Computed values

Cs3AgO (P6_3/mmc) by HLE17 (remark: doubtful) -> CBM effective mass 0.80 m₀
rock-salt ScSe (Fm-3m), tellurium-for-selenium substitution (TeSe), 1 out of 16 by PET-MAD-S 1.6 (machine-learned potential) -> ΔE_sub 1.27 eV
(010) InGa3N3As surface (Cm), thickness t = 5.2 Å by PBEsol -> calculated smallest direct gap 0.584 eV
6H-BaRuO3 (P63/mmc), Sn substituting for Ru (site 2 of 2), 1 in 6 by LDA (remark: doubtful: it includes the strain energy of another functional's geometry) -> ΔE_sub -1.18 eV
Ca3PdZn8 (C2/m) by MACE-MPA-0 (machine-learned potential) -> C44 28.90 GPa, Hill-averaged Poisson ratio 0.300, longitudinal sound speed in the polycrystalline material 3.968 km s⁻¹, shear sound speed (polycrystalline) 2.120 km s⁻¹, Debye temperature from elastic constants 265.2 K
La2Zn3Ga4Sn (C222), Al substituting for Ga (site 2 of 3), 1 in 12 by HSE06 -> density of electronic states g(E) within roughly 0.4 eV on either side of the Fermi level 0.241 states/eV per atom
(001) ZrGa2Al3 surface (C2/c), thickness t = 3.9 Å by HSE06 -> work function Φ 4.44 eV
Ta2Pt9In (P4/mmm) by r2SCAN+SOC -> density of electronic states g(E) within roughly 0.4 eV on either side of the Fermi level 0.567 states/eV per atom